Computed values

[SevenNet-0 (machine-learned potential)] Rb₂TeO₂F₄ in #87: shear modulus (Hill average) = 6.05 GPa, Young's modulus (Hill average) = 15.29 GPa, elastic constant C11 = 15.66 GPa, elastic constant C12 = 5.90 GPa, elastic constant C13 = 7.86 GPa, elastic constant C33 = 26.66 GPa